DFT results

compound  symmetry  system  functional  result
KBiSiO5  P321  -  r2SCAN  magnetic moment 0.00 μB per atom
delafossite copper gallium oxide (11$\bar{2}$0) surface  R$\bar{3}$m  against: water  r2SCAN  VBM depth below vacuum (semi-local functional) 4.75 eV; electron affinity χ from a semilocal functional 3.41 eV